First-principles data

crystal	space group	case	theory	remark	result
ScRuNiSi2	I-4m2, No. 119	(100) surface, film thickness 5.8 Å	optPBE-vdW	-	density of states within about 0.2 eV of the Fermi energy 0.611 states/eV per atom
Sc2Fe3Al	P63/mmc	-	HSE06	-	magnetization M 0.91 μB per atom
Cu4As	I4/m	(110) surface, 12.3 Å film	r2SCAN	-	density of states within about 0.2 eV of the Fermi energy 0.248 states/eV per atom
Cr2B	I4/mcm, No. 140	Br_B defect, 1-in-8 replacement	r2SCAN	-	density of states within about 0.4 eV of the Fermi energy 0.805 states/eV per atom
VNiGe	P21/m	(010) surface, 4.0 Å film	PBEsol	-	surface energy σ 2.07 J/m2
Sc2SbSe	Pmmn, No. 59	-	PBEsol	-	calculated band-gap energy 0.00 eV
La8Ga2Si	P-1, No. 2	V_La⁰ defect (next to 1 Ga, 3 La and 2 Si), 33-atom supercell, referenced to the pure elements	HSE06	doubtful: it includes the strain energy of another functional's geometry	E_form 0.46 eV
Pd2AgGa	P4/mmm	(110) surface, 8.2 Å film	PBEsol	-	surface energy σ 1.32 J/m2